Calculated properties

compound & system & theory & remark & 298 K reaction enthalpy [kJ/mol] \\
\hline
gas-phase reaction MoH2Cp2 + Si(OOH)(OSiH3)3 → MoH(OOSi(OSiH3)3)Cp2 + H2 & second reactant: a molecular model of a hydroperoxide; surface modeled: silica & PBE0-D3(BJ)//ωB97X-D3(BJ) & not checked against measurements & -32.9 \\